Q: What does an optimally tuned hybrid (PBE-based, with a spin-orbit correction) give for La3Sr2H13 in C2?
A: The theoretical excess of the least direct gap over the band gap, by the optimally tuned hybrid is 0.23 eV.

Q: What does HSE06 defect energies with mass action give for 550 °C-annealed WSe2 with a WS2 content of 30% and tantalum doping of 10^20.62 cm⁻³ (growth conditions: 1100 °C, anion share 0.7, 10^−4 bar hydrogen) (remark: hydrogen from H2 or its compound with the anion, whichever gives it the lower chemical potential)?
A: The log10 of the holes per cm³ is 20.62, the log10 of the solubility per cm³ is 20.93 and the supersaturation is -0.215 eV.

Q: What does r²SCAN+rVV10 give for SnNiLaH in Pnma?
A: The net moment is 0.0 μB per atom.

Q: What does r²SCAN+rVV10 give for AgPdMg2 in P4/mmm?
A: The net moment is 0.0 μB per atom.

Q: What does hybrid DFT (HSE06) give for Sn2Rb2O3 in Pmma?
A: The theoretical band gap is 2.1 eV.

Task: estimate the r²SCAN+rVV10 result for NH4K3I4 in I-43m.
Answer: energy of formation -1.1 eV per atom

Task: estimate the DFT (PBE) result for Mg2LiSi in Fm-3m.
Answer: volume 18 Å³ per atom

Q: What does DFT (LDA) give for ZrAsP in P4/nmm?
A: The density is 6.27 g/cm³ and the states at Fermi level is 0.29 per eV per atom.

Q: What does DFT (r2SCAN) give for H|Ge4|H at +0.8% strain with 18×10¹² holes per cm²?
A: The Stark shift of the gap is -34 meV and the gate voltage is -1.43 V.

Q: What does DFT (PBE) give for a surface of H3CO–Si(O)(O)–Si–OH dimers at a strain of +1%?
A: The strain and crowding energy is 0.72 eV per dimer and the ionisation energy is 4.02 eV.

In experiments on BiO(NO3) (phase not stated), the density is 4.93 g/cm³ (298 K).
Q: What does r²SCAN+rVV10 give for bismuthyl nitrate in Pcca?
A: The density is 6.50 g/cm³, the energy above competing phases is -32 meV/atom and the cohesive energy is 3.94 eV/atom.

Task: estimate the r²SCAN+rVV10 result for MgTl2F4 in I4/mmm.
Answer: net moment 0.0 μB per atom

Task: estimate the DFT (r2SCAN) result for TiZr2HgS6 in P-3m1.
Answer: net moment 0.0 μB per atom

Task: estimate the RPBE result for the (100) facet of Ni2SbTe2 in Amm2.
Answer: adsorption energy of C by RPBE 4.48 eV, adsorption energy of CH3 by RPBE 0.95 eV and adsorption energy of C less that of CH3 by RPBE 3.53 eV

Task: estimate the hybrid DFT (HSE06) result for HfGeS4 in P2/m.
Answer: theoretical band gap 1.5 eV

Task: estimate the r²SCAN+rVV10 result for double perovskite cesium sodium yttrium chloride.
Answer: density 3.25 g/cm³, energy above competing phases -30 meV/atom and cohesive energy 4.03 eV/atom